Simulation summary

compound  symmetry  system  theory  result
ZrPd<sub>3</sub>Ge<sub>3</sub>Si  Pm  -  HSE12  DOS within ~0.4 eV of E<sub>F</sub> 0.330 states/eV per atom
calcium copper gallium germanide (CaCu<sub>2</sub>GaGe)  Imm2  -  DFT (r2SCAN)  DOS within ~0.4 eV of E<sub>F</sub> 0.353 states/eV per atom
Sr2MgAu4Ge3  P-4m2  -  DFT (r2SCAN)  DOS within ~0.4 eV of E<sub>F</sub> 0.376 states/eV per atom
MAX-phase Mo<sub>2</sub>GaC  -  point defect Co<sub>Ga</sub>, 1 in 8  DFT (PBEsol)  DOS within ~0.4 eV of E<sub>F</sub> 0.638 states/eV per atom; spin polarisation near the Fermi level -10.61 %; total magnetic moment per cell 2.222 Bohr magnetons; largest local spin magnetic moment μ<sub>spin</sub> 1.580 Bohr magnetons